{"compound": "orthorhombic NiMnGe(010) surface", "space_group": "Pnma", "system": "7.3 Å thick layer", "method": "PBEsol", "spin polarisation near the Fermi level [%]": -27.50, "largest spin moment on one atom [μB]": 3.433}
{"compound": "chromium monogermanide", "system": "(10-10) film, ~12 Å thick", "method": "BEEF-vdW", "work function [eV]": 4.72}
{"compound": "Ca3Co4Ga2", "space_group": "C2/m", "system": "(010) surface, 8.2 Å film", "method": "PBEsol", "work function [eV]": 3.46}
{"compound": "MnPtCu2", "space_group": "I4/mmm", "system": "(100) surface, 5.5 Å film", "method": "r2SCAN+rVV10", "magnetic moment [μB per atom]": 1.18}
{"compound": "Mo2Ta5(001) surface", "space_group": "C2/m", "system": "14.3 Å thick layer", "method": "PBEsol", "surface energy [J/m²]": 3.20}
{"compound": "Sn2In3PtSr3", "space_group": "P31m", "system": "neutral antisite tin on the indium sublattice, 27-atom supercell, referenced to the pure elements", "method": "WC", "remark": "doubtful: it includes the strain energy of another functional's geometry", "formation energy [eV]": -0.10}
{"compound": "RbNaHgF6", "space_group": "P312", "system": "(11-20) surface, 8.8 Å film", "method": "HSE06", "remark": "doubtful: the cells may differ in a second way, such as a distortion that only some of them made, so their differences needn't come from the stated change", "calculated band gap [eV]": 0.26}
{"compound": "Sn2GaPd9", "space_group": "I4mm", "system": "neutral antisite gallium on the tin sublattice (site 2 of 2), 24-atom supercell, referenced to the pure elements", "method": "N12", "remark": "doubtful: it includes the strain energy of another functional's geometry", "formation energy [eV]": 0.12}